Simulation summary

Ta6WSi7 [C2/m] was studied in DFT-r2SCAN, where its density equals 10.91 g/cm³, its mean distance to the nearest neighbour equals 2.502 Å, its lattice constant a equals 12.02 Å, its lattice constant b equals 4.730 Å, its lattice constant c equals 7.934 Å and its β of the conventional cell equals 98.18 °.
Within DFT-PBEsol, In5Ga3S8 [C2] is found to have a density of 4.695 g/cm³, a mean distance to the nearest neighbour of 2.519 Å, a lattice constant a of 10.67 Å, a lattice constant b of 6.407 Å, a lattice constant c of 10.76 Å and a β of the conventional cell of 90.18 °.
Within DFT-r2SCAN, titanium [No. 229] is found to have a density of 4.439 g/cm³, a mean distance to the nearest neighbour of 2.855 Å, a lattice constant a of 3.296 Å and a mean distance from the Ti site to its 8 nearest neighbours of 2.855 Å. As measured, it has a density of 4.4 g/cm³ (β, bcc, high-temperature phase) and a = 3.307 Å (β, bcc, above 882 C).
ZrSSe [No. 156] was studied in PBE+D3(BJ), where its density equals 4.851 g/cm³, its mean distance to the nearest neighbour equals 2.598 Å, its lattice constant a equals 3.685 Å, its lattice constant c equals 5.887 Å and its mean distance from the Zr site to its 6 nearest neighbours equals 2.622 Å.
Within DFT-r2SCAN, CdSc2O4 [I-4] is found to have a density of 3.704 g/cm³, a mean distance to the nearest neighbour of 2.018 Å, a lattice constant a of 5.000 Å, a lattice constant c of 9.552 Å and a mean distance from the O site to its 3 nearest neighbours of 2.063 Å.
L12 FePd3 [Pm-3m] was studied in DFT-PBE, where its density equals 10.60 g/cm³, its mean distance to the nearest neighbour equals 2.749 Å, its lattice constant a equals 3.888 Å and its mean distance from the Pd site to its 12 nearest neighbours equals 2.749 Å. In the lab, FePd3 (Pm-3m) shows a = 3.854 Å (AuCu3 type, 298 K, ordered, long-time annealed, before hydrogen uptake, X-ray powder diffraction).
Within DFT-PBE, NiCoAl2 [R3m] is found to have a density of 5.467 g/cm³, a mean distance to the nearest neighbour of 2.465 Å, a lattice constant a of 2.724 Å, a lattice constant c of 24.33 Å and a mean distance from the Co site to its 12 nearest neighbours of 2.604 Å.
ordered ZnS0.25Se0.25Te0.5 [No. 123] was studied in DFT-PBE, where its density equals 6.126 g/cm³, its mean distance to the nearest neighbour equals 2.678 Å, its lattice constant a equals 3.898 Å, its lattice constant c equals 11.20 Å and its mean distance from the Zn site to its 6 nearest neighbours equals 2.774 Å.
Within DFT-PBE, Cu3Au-type MnZn3 (↑↓↑↓ spin stacking of (111) planes) is found to have a density of 7.528 g/cm³ and a mean distance to the nearest neighbour of 2.695 Å.
Within DFT-PBE, ordered TaSi0.75Ge0.25 [No. 47] is found to have a density of 11.32 g/cm³, a mean distance to the nearest neighbour of 2.598 Å, a lattice constant a of 3.576 Å, a lattice constant b of 4.747 Å, a lattice constant c of 7.607 Å and a mean distance from the Ta site to its 12 nearest neighbours of 2.875 Å.
wurtzite beryllium telluride was studied in DFT-PBEsol, where its density equals 5.136 g/cm³, its mean distance to the nearest neighbour equals 2.427 Å, its lattice constant a equals 3.953 Å, its lattice constant c equals 6.527 Å and its mean distance from the Be site to its 4 nearest neighbours equals 2.430 Å. When BeTe (F-43m) is measured, the density is 5.09 g/cm³.
HfSiC2 [No. 186] was studied in DFT-PBEsol, where its density equals 7.373 g/cm³, its mean distance to the nearest neighbour equals 1.956 Å, its lattice constant a equals 3.309 Å, its lattice constant c equals 21.91 Å and its mean distance from the Hf site to its 4 nearest neighbours equals 2.118 Å.
WTa3S3Se5 [Pm] was studied in PBE+D3(BJ), where its density equals 8.365 g/cm³, its mean distance to the nearest neighbour equals 2.492 Å, its lattice constant a equals 5.803 Å, its lattice constant b equals 3.344 Å, its lattice constant c equals 12.46 Å and its β of the conventional cell equals 90.74 °.
NaCuI2O6 [No. 7] was studied in DFT-PBEsol, where its density equals 4.501 g/cm³, its mean distance to the nearest neighbour equals 1.887 Å, its lattice constant a equals 5.383 Å, its lattice constant b equals 9.960 Å, its lattice constant c equals 7.795 Å and its β of the conventional cell equals 129.6 °.
Within DFT-PBE, LiY3Pd2Cd2 [R-3m] is found to have a density of 6.147 g/cm³, a mean distance to the nearest neighbour of 2.906 Å, a lattice constant a of 4.682 Å, a lattice constant c of 30.36 Å and a mean distance from the Cd site to its 6 nearest neighbours of 2.874 Å.
Within DFT-PBE, cubic perovskite thallium cadmium chloride is found to have a density of 4.885 g/cm³, a mean distance to the nearest neighbour of 2.837 Å, a lattice constant a of 5.239 Å and a mean distance from the Tl site to its 12 nearest neighbours of 3.705 Å. In the lab, TlCdCl3 (phase not stated) shows a density of 5.31 g/cm³.
Within DFT-PBEsol, ordered Mg0.5Cd0.5CuO2 [No. 6] is found to have a density of 5.485 g/cm³, a mean distance to the nearest neighbour of 1.968 Å, a lattice constant a of 5.320 Å, a lattice constant b of 3.361 Å, a lattice constant c of 5.565 Å and a β of the conventional cell of 94.06 °.
barium zinc fluoride [No. 166] (at p = 15 GPa) was studied in DFT-PBEsol, where its density equals 6.388 g/cm³, its mean distance to the nearest neighbour equals 2.122 Å, its shortest distance from Ba to its first shell of neighbours equals 2.463 Å, its longest distance from Ba to its first shell of neighbours equals 2.878 Å and its change in volume equals -18.54 %.
MgZn2Se3 [P3m1] was studied in DFT (LDA), where its density equals 4.739 g/cm³, its mean distance to the nearest neighbour equals 2.434 Å, its lattice constant a equals 4.006 Å, its lattice constant c equals 9.882 Å and its mean distance from the Se site to its 4 nearest neighbours equals 2.460 Å.
indite (iron indium sulfide) (ε_[001] = +2.4%, uniaxial) was studied in DFT-PBEsol, where its density equals 4.714 g/cm³, its mean distance to the nearest neighbour equals 2.381 Å, its shortest distance from Fe to its first shell of neighbours equals 2.289 Å, its longest distance from Fe to its first shell of neighbours equals 2.289 Å and its mean transverse strain equals -0.825 %. As measured, unstrained FeIn2S4 (indite, Fd-3m) has a density of 4.59 g/cm³.
RbO3Cl [No. 160] (ε_[1-100] = +1.6%, uniaxial) was studied in DFT-PBE, where its density equals 2.872 g/cm³, its mean distance to the nearest neighbour equals 1.821 Å, its shortest distance from Rb to its first shell of neighbours equals 3.064 Å, its longest distance from Rb to its first shell of neighbours equals 3.201 Å and its mean transverse strain equals -0.902 %. In the lab, unstrained RbO3Cl (R3m) shows a density of 3.19 g/cm³ (298 K).
CSi2 [No. 74] was studied in DFT-PBEsol, where its density equals 3.116 g/cm³, its mean distance to the nearest neighbour equals 1.817 Å, its lattice constant a equals 2.606 Å, its lattice constant b equals 11.55 Å, its lattice constant c equals 4.826 Å and its mean distance from the C site to its 4 nearest neighbours equals 1.751 Å.
Nb3MoS4Se4 [Pm] was studied in PBE+D3(BJ), where its density equals 5.773 g/cm³, its mean distance to the nearest neighbour equals 2.479 Å, its lattice constant a equals 5.773 Å, its lattice constant b equals 3.328 Å, its lattice constant c equals 12.26 Å and its β of the conventional cell equals 90.03 °.
ordered Mg0.5Zn0.5Se0.5Te0.5 [No. 160] was studied in DFT-PBEsol, where its density equals 5.627 g/cm³, its mean distance to the nearest neighbour equals 2.732 Å, its lattice constant a equals 3.937 Å, its lattice constant c equals 19.54 Å and its mean distance from the Mg site to its 6 nearest neighbours equals 2.842 Å.